Simulation summary

the reaction Al(CH3)* + H* → Al* + CH4* on Mo(111); rev-vdW-DF2 (remark: this method puts whole depositions too far uphill); ΔE of reaction with adsorbates at infinite separation 0.15 eV